{"compound": "amorphous Al2O3 with 7.2 OH per nm²", "system": "surface O atom (bonded to H, and to C of the adsorbate; 1.6 Å above the adsorbate-free surface's top heavy atom) beside reacted CO2 (turned into CHO3 (with OH from the slab, on Al)), coverage 0.90 per nm²", "method": "PBEsol ΔSCF on r2SCAN+rVV10 geometries", "remark": "one small patch, and a learned potential made the glass; the surface is metastable, as it has a lower form; other products may be lower", "O 1s core-electron binding energy (CEBE) from the adsorbate-free substrate's vacuum level on a scale anchored to one measured line [eV]": 539.42, "O 1s relative binding energy (substrate line set to zero) [eV]": 3.38}
{"compound": "clean W(110)", "system": "(cyclopentadienyl)tris(dimethylamido)hafnium adsorbed on a full inhibitor layer of butanal (bound by butanal → C4H7O* + ½ H2; 4.0 per nm²), 1.48 nm² surface unit cell, gas-phase pressure of 10 Pa", "method": "transition-state theory on r2SCAN+rVV10", "remark": "not checked against measurements; with estimated vibrations", "log10 of the equilibrium fractional coverage by the intact molecule at 250 °C, ignoring reactions": -9.4}
{"compound": "wurtzite ZnO with Be on 25% of the cation sites", "system": "(0001) film at +3% biaxial strain, one quasi-random Zn36Be12O48 cell, single domain", "method": "DFT-PBEsol", "remark": "not checked against measurements", "e33 piezoelectric coefficient [C/m²]": 1.66, "e31 piezoelectric coefficient [C/m²]": -0.31, "e15 piezoelectric coefficient [C/m²]": -0.25, "effective thin-film piezoelectric coefficient e31,f [C/m²]": -1.17}
{"compound": "RuAl intermetallic", "space_group": "Pm-3m", "system": "surface step with line direction [001] on the (110) plane, vicinal (210), terrace width = 6.3 Å, step height = 1 layer, unreconstructed, minimum-energy edge termination (PBEsol, midpoint μ), CN_min = 8 (Al), Al excess vs bulk + terraces = 0.5 atoms/period, site: Ru with CN = 10, r_cut = 3.09 Å", "method": "DFT-PBEsol", "z − z_bulk (z along the outward normal of the vicinal surface) [Å]": -0.04, "average relative bond-length change Δd/d_bulk [%]": -1.3, "centre of the occupied d band (ε_d − E_F) [eV]": -1.94}
{"compound": "reaction Ru(Me-amd)* → Ru* + Me-amd* on Ru(10-11)", "system": "Me-amd: N,N'-dimethylacetamidinate", "method": "RPBE//rev-vdW-DF2", "remark": "this method puts whole depositions too far uphill", "reaction energy relative to isolated adsorbed species, without coadsorbate interactions [eV]": -0.46}
{"compound": "hydroxyl-covered monoclinic ZrO2(-111) with a bridging OH density of 4.5 × 10¹⁴ cm⁻²", "system": "Hf atom (in C7H12HfNO; bonded to O, N and 5 C, and to 2 O of the surface) of the adsorbed product of the step O-Hf(C5H5)(NMe2)2* + H2O → O-Hf(C5H5)(NMe2)(OH)* + HNMe2 (earlier: HfCp(NMe2)3 binds at O-H and loses NMe2 as HNMe2), adsorbate coverage of 0.75 per nm²", "method": "r2SCAN+rVV10", "remark": "the product may have lower forms", "internuclear distance of the hafnium-oxygen bond [Å]": 2.09, "internuclear distance of the hafnium-nitrogen bond [Å]": 2.18, "shortest Hf–C bond [Å]": 2.55, "d_max(Hf–C) [Å]": 2.56, "smallest r(Hf–O) to a substrate atom [Å]": 1.94, "max. Hf-O bond length (adsorbate-substrate) [Å]": 2.17}
{"compound": "reaction Ga(NH2)(g) + e⁻ → Ga⁺(g) + NH2(g) + 2e⁻", "method": "ωB97M-V//ωB97X-D3(BJ)", "remark": "not checked against measurements", "0 K thermochemical limit for the reaction [eV]": 9.58}
{"compound": "wurtzite AlN containing 16.7 at.% yttrium relative to total cations", "system": "zero external stress, random alloy modelled by one Al40Y8N48 SQS", "method": "DFT-r2SCAN", "static k value perpendicular to the c-axis at fixed strain": 9.17, "ε_∥(0) for E ∥ c at fixed strain": 11.40}
{"compound": "reaction Co(Cp)* → Co(cyclo[CCHCHCHCH])* + H* on Co/Si-terminated CoSi(100)", "method": "RPBE//rev-vdW-DF2", "remark": "this method puts whole depositions too far uphill", "reaction energy relative to isolated adsorbed species, without coadsorbate interactions [eV]": 0.76}
{"compound": "P at the Σ9 (221)[1-10] symmetric tilt boundary in face-centred cubic Ir", "system": "interstitial occupancy, solute areal density of 2.25×10¹⁴ cm⁻²", "method": "PBEsol + SOC + Landauer transport", "remark": "the same calculation in r2SCAN missed its lab check on pure metals' clean boundaries; may not be converged", "increase in resistance-area product over the clean boundary [fΩ m²]": 0.042, "ASR (area-specific resistance) [fΩ m²]": 0.713, "average probability of electron reflection [%]": 57.2, "Landauer–Büttiker conductance per unit area [×10¹⁵ S/m²]": 0.8020}
{"compound": "an isolated pair of neutral La and Os atoms", "system": "lowest electronic state found, relative to the separate atoms", "method": "scalar-relativistic CCSD(T)", "remark": "not checked against measurements; lacks spin-orbit coupling, which matters here", "E_int at R = 1.8 Å [eV]": -0.374, "E_int at R = 2 Å [eV]": -4.034}
{"compound": "cleavage of the GaCl–AsH3 bond in gas-phase GaCl(AsH3)", "method": "CCSD(T)//ωB97X-D3(BJ)", "remark": "not checked against measurements", "ΔE_diss(0 K) [eV]": 0.08}
{"compound": "amorphous mixed oxide of indium, gallium and zinc in the atomic proportions 4:2:3", "system": "O atom (bonded to 2 In and 2 Zn at 1.91 to 2.28 Å), pristine, quenched model 5", "method": "r2SCAN with semicore states", "remark": "such values missed their lab check; a learned potential made the glass", "¹⁷O QCC (C_Q) [MHz]": 2.11}
{"compound": "amorphous mixed oxide of indium, gallium and zinc in the atomic proportions 3:1:2", "system": "Ga atom (bonded to 4 O; 2.77 Å from the defect) at an O vacancy holding two H (charge 0; as two H on metals; the missing O was bonded to 2 In and 1 Ga; nearest metals In at 1.8 Å, Ga at 2.1 Å, In at 2.4 Å, Ga at 3.1 Å and Zn at 3.4 Å)", "method": "LAK on r2SCAN geometries", "remark": "such values missed their lab check; a learned potential made the glass; includes a lasting rearrangement of the glass", "⁷¹Ga quadrupole coupling constant (C_Q) [MHz]": 19.0}
{"compound": "cation-codoped polar orthorhombic ZrO2 containing Sc (3.12% of cation sites) and Ta (3.12% of cation sites)", "system": "zero stress, one Zr30ScTaO64 SQS supercell, coherent switching path through the t-phase", "method": "DFT-r2SCAN", "remark": "not checked against measurements", "energy barrier for polarization reversal [meV per formula unit]": 41.4, "energy difference between the reversed and initial states at fixed dopant positions [meV per formula unit]": -0.3, "spontaneous polarization P_s (half the switched charge along c) [μC/cm²]": 51.6}
{"compound": "crystalline silicon (Fd-3m) with 7.7×10²⁰ cm⁻³ of thallium impurities occupying 1.56% of the lattice sites", "system": "periodically repeated neutral dopants, lattice constants fixed at the undoped r2SCAN values, no SOC", "method": "TASK on r2SCAN geometries", "remark": "not checked against measurements", "number of free holes contributed by each dopant atom": 1}
{"compound": "amorphous HfO2 film surface with an areal OH density of 6.7/nm²", "system": "MoO2Cl2 adsorbed on a full inhibitor layer of butylphosphonic acid (bound by BuPO3H2 + OH* → PC4H10O3* + H2O; 3.3 per nm²), 1.19 nm² surface unit cell, gas-phase pressure of 10 Pa", "method": "transition-state theory on HSE06-D3(BJ)//r2SCAN+rVV10", "remark": "not checked against measurements; one patch of a glass that a learned potential made; the reference layer relaxed to a lower form; with estimated vibrations", "log10 of the equilibrium fractional coverage by the intact molecule at 400 °C, ignoring reactions": -8.1}
{"compound": "amorphous In-Ga-Zn oxide (In:Ga:Zn = 1:1:2)", "system": "Ga atom (bonded to 4 O; 3.94 Å from the defect) at interstitial H (charge -1; as H on metal; nearest metals Ga at 1.6 Å, Ga at 2.4 Å, In at 2.4 Å, Zn at 2.5 Å and Zn at 3.2 Å)", "method": "DFT-r2SCAN", "remark": "such values missed their lab check; a learned potential made the glass; usually not the lowest form at this charge", "⁷¹Ga quadrupole coupling constant (C_Q) [MHz]": -13.2, "asymmetry η_Q of the quadrupole coupling tensor": 0.46}
{"compound": "short-circuited MIM structure (insulator: wurtzite GaN(0001), electrodes: RuAl(110))", "system": "monodomain ferroelectric 8 cation layers thick, CsCl-type RuAl constrained to its in-plane lattice, abrupt interfaces", "method": "r2SCAN+rVV10", "remark": "not checked against measurements; the electrode is strained by up to 7.6%", "out-of-plane electric field in the film (negative when opposite to the polarization) [MV/cm]": 2.2}
{"compound": "ZrO2 in the tetragonal P42/nmc structure with Tm replacing 12.5% of the cations, charge-balanced by vacancies on 3.12% of the O sites", "system": "zero external stress, random alloy modelled by one Zr28Tm4O62 SQS", "method": "r2SCAN+rVV10", "Born effective charge Z* of Tm (average) [e]": 3.96, "Born effective charge Z* of Zr (average) [e]": 5.39, "Born effective charge Z* of O (average) [e]": -2.69}
{"compound": "monoclinic (P21/c) HfO2 with Ba on 3.12% of the cation sites and compensating vacancies on 1.56% of the O sites", "system": "clamped to the polar phase's (001) plane at -1% biaxial strain, in its own lowest orientation, one quasi-random Hf31BaO63 cell", "method": "r2SCAN+rVV10", "remark": "not checked against measurements", "energy difference from the polar Pca2_1 film, E − E_film(Pca2_1) [meV per formula unit]": -21.8}
{"compound": "a-InGaZnO4 model prepared by cooling at 3 K/ps", "system": "Ga atom (bonded to 4 O at 1.84 to 1.87 Å), pristine, quenched model 4", "method": "LAK on r2SCAN geometries", "remark": "such values missed their lab check; a learned potential made the glass", "⁷¹Ga quadrupole coupling constant (C_Q) [MHz]": 16.7}
{"compound": "SiH4 adsorption complex on OH-covered amorphous SiO2, with 4.1 OH groups/nm²", "system": "undissociated, 0.69 molecules/nm²", "method": "ωB97M-V//r2SCAN+rVV10", "remark": "the same calculation in r2SCAN+rVV10 missed its lab check; one small patch, and a learned potential made the glass; the surface is metastable, as it has a lower form", "ΔE_ads (negative means binding) [eV]": -0.37}
{"compound": "CpH adsorbed on Si-terminated NbSi2(10-12)", "method": "detailed balance with unit sticking on optB88-vdW//rev-vdW-DF2", "remark": "the same calculation in rev-vdW-DF2 missed its lab check on binding energies", "log₁₀ of the desorption rate coefficient in s⁻¹ at 200 °C": 4.7, "log₁₀ of the desorption rate coefficient in s⁻¹ at 300 °C": 7.1, "log₁₀ of the desorption rate coefficient in s⁻¹ at 400 °C": 8.7}
{"compound": "strontium-doped HfO2 in the polar Pca2_1 phase, Sr on 3.12% of cation sites with compensating V_O on 1.56% of O sites", "system": "Hf31SrO63 SQS supercell, one configuration, matched to the polar phase's (001) plane at 0% biaxial strain, own lowest-energy orientation", "method": "DFT-PBEsol", "remark": "not checked against measurements", "calculated energy band gap (counting any defect levels) [eV]": 3.69}
{"compound": "reaction Rh(hfac)(CO)2(g) + 7/2 N2O(g) → Rh(s) + 5/2 CF2O(g) + 1/2 CO2(g) + 4 CO(g) + 7/2 N2(g) + HF(g)", "system": "hfac: hexafluoroacetylacetonate", "method": "CCSD(T) with measured sublimation enthalpies", "reaction enthalpy at 298 K [eV]": -8.97}
{"compound": "Si(110), with one H on each top Si atom", "system": "reaction Si-H* + SiCl4 → Si-Cl* + SiHCl3, 1.25 nm² cell, gas at 10 Pa", "method": "transition-state theory on ωB97M-V//r2SCAN+rVV10", "remark": "r2SCAN+rVV10 missed its lab check on sticking probabilities", "Arrhenius E_a of the reaction from the adsorbed state at 250 °C [eV]": 2.11, "log10 of the rate constant from the adsorbed state in s⁻¹ at 250 °C": -8.5, "common logarithm of the rate coefficient for the reverse process (per second) at 250 °C": -9.4, "base-10 logarithm of the reactive sticking coefficient, 250 °C": -21.6}
{"compound": "β-Si3N4(0001) slab terminated by 6.0 NH2 and 6.0 NH per square nanometer of surface", "system": "surface N atom (bonded to 2 Si, and to Hf of the adsorbate; 1.4 Å below the adsorbate-free surface's top heavy atom) beside the adsorbed product of the step Hf-N-H* + WF6 → Hf-N-WF5* + HF (earlier: HfCl4 binds at N-H and loses Cl as HCl, then NH3 replaces the grafted group's Cl with NH2, releasing HCl (three times)), adsorbate coverage of 0.67 per nm²", "method": "PBEsol ΔSCF on r2SCAN+rVV10 geometries", "remark": "its lab check passed, but had no case like this; the product may have lower forms", "N 1s core-electron binding energy (CEBE) from the adsorbate-free substrate's vacuum level on a scale anchored to one measured line [eV]": 400.16, "N 1s relative binding energy (substrate line set to zero) [eV]": -0.39}
{"compound": "Pd16S7", "space_group": "I-43m", "system": "r2SCAN structure", "method": "LAK + Boltzmann transport with a constant mean free path", "remark": "the same calculation in r2SCAN missed its lab check", "ordinary R_H at 295 K (low-field limit, negative if electron-like) [×10⁻¹⁰ m³/C]": 1.01}
{"compound": "wurtzite GaN containing 33.3 at.% yttrium relative to total cations", "system": "cell relaxed to zero stress, single Ga32Y16N48 SQS, all units switched together via the layered hexagonal phase", "method": "r2SCAN+rVV10", "remark": "this method missed its lab check; real films switch at far lower fields", "intrinsic coercive field from the maximum slope of the switching path, forward [MV/cm]": 22.6, "intrinsic coercive field from max. dE/dP along the path, backward switching [MV/cm]": 23.2}
{"compound": "C", "space_group": "Fd-3m", "system": "substitutional Cl, charge -2, spin 1/2, about Cs symmetry, nucleus: C with 4 C at 1.53 to 1.59 Å, 4.56 Å from the atom with the most spin", "method": "r2SCAN on HSE06 geometries", "spin-up minus spin-down electron count in the atom's Voronoi cell [electrons]": 0.011}
{"compound": "β-Ga2O3", "space_group": "C2/m", "system": "Cu on Ga's site, charge -1, spin 1/2, on the Ga site with 6 O at a mean 2.00 Å, about C1 symmetry, nucleus: O with 2 Ga at 1.80 to 1.88 Å and 1 Cu at 2.08 Å, 2.08 Å from the atom with the most spin", "method": "DFT-HSE06", "¹⁷O A_iso [MHz]": -9.77, "¹⁷O dipolar hyperfine coupling T (A∥ = a_iso + 2T) [MHz]": -4.16, "¹⁷O quadrupolar coupling constant C_Q [MHz]": -4.66, "asymmetry of the EFG tensor": 0.82, "spin-up minus spin-down electron count in the atom's Voronoi cell [electrons]": 0.017, "spin-up minus spin-down s occupation in the atom's PAW sphere [electrons]": 0.001}